Simulation summary

With harmonic transition-state theory on optB88-vdW//rev-vdW-DF2, we obtain for Ir(CH2CHCH2)3* → Ir(CH2CHCH2)2* + CH2CHCH2* on CO/Ir(211) (CO precoverage = 7.7 nm⁻²) (simulation cell of 1.82 nm² in the surface plane) (remark: the same calculation in rev-vdW-DF2 missed its lab check on clean surfaces' barriers; may be too fast, as any rise to the separated fragments isn't counted) a log10 of the forward rate constant in s⁻¹ (200 °C) of 8.1, a log10 of the forward rate constant in s⁻¹ (300 °C) of 8.9 and a log10 of the forward rate constant in s⁻¹ (400 °C) of 9.4.